hexagonal VInO3 (space group P6_3/mmc, #194) was studied in DFT-PBEsol, where its DOS within ~0.2 eV of EF equals 0.880 states/eV per atom, its spin polarization around the Fermi energy equals 98.66 % and its highest spin moment of any atom equals 1.935 Bohr magnetons.

orthorhombic Hf4Ni3Co (space group Pmmm, #47) was studied in DFT-r2SCAN, where its DOS within ~0.2 eV of EF equals 0.883 states/eV per atom.